Computed values

| Crystal | System | Method | Remark | Stable charge with the Fermi level at the VBM of amorphous In3GaZn2O8 [e] | Stable charge with the Fermi level at the CBM of amorphous In3GaZn2O8 [e] |
|---|---|---|---|---|---|
| an O vacancy near the interface of amorphous HfO2 on amorphous In3GaZn2O8 | 0.5 Å into the amorphous In3GaZn2O8 from interface 1, at a site bonded to 1 Ga + 1 Hf + 1 Zn | TASK | one site in one model; shallow levels aren't counted; a lower structure may be missing | 2 | 0.00 |
| W_In near the a-Al2O3/a-In3GaZn2O8 interface | depth in a-In3GaZn2O8 = 2.5 Å, relative to interface 1 | TASK | one site in one model; shallow levels aren't counted | 3 | 2 |